## amorphous SiO2 with one OH group to six Si (modelled as Si36O75H6), reaction Si-OH + HCl → Si-Cl + H2O of one molecule with one Si-OH bond, at one 1.61 Å bond picked for a low transition state, with the attacked Si bonded to 4 O, and the leaving O to 1 H and 1 Si at an angle of 125° to the bond, in the product
r2SCAN+rVV10 results
remark: the glass is a bond-switching model
distance from the attacked Si to the molecule's Cl: 2.01 Å

## hydrogenated amorphous silicon-carbon alloy (a-SiC:H) with 42 at.% H (model composition Si40C44H60), reaction Si-CH3 + HCl → Si-Cl + CH4 of one molecule with one Si-CH3 bond, at one 1.87 Å bond picked for a low transition state, with the attacked Si bonded to 1 H and 3 C, and the leaving C to 3 H and 1 Si at angles of 107°, 112° and 114° to the bond, in the product
r2SCAN+rVV10 results
remark: the glass is a bond-switching model
distance from the attacked Si to the molecule's Cl: 2.09 Å

## FSG dielectric (SiOF) with [F] = 7 at.% (Si36F8O68), reaction Si-F + HCl → Si-Cl + HF of one molecule with one Si-F bond, at one 1.57 Å bond picked as typical, with the attacked Si bonded to 1 F and 3 O, and the leaving F to 1 Si, in the product
r2SCAN+rVV10 results
remark: the glass is a bond-switching model
distance from the attacked Si to the molecule's Cl: 2.01 Å

## amorphous carbon-doped silicon oxide (SiCOH) with a methyl/Si molar ratio of two thirds (represented by Si27C18O45H54), reaction Si-CH3 + HCl → Si-Cl + CH4 of one molecule with one Si-CH3 bond, one representative 1.84 Å Si–C bond, first shell of attacked Si: 3 O + 1 C, of leaving C: 3 H + 1 Si at 107°, 112° and 113° from the bond, values for the reacted structure
r2SCAN+rVV10 results
remark: the glass is a bond-switching model
distance from the attacked Si to the molecule's Cl: 2.04 Å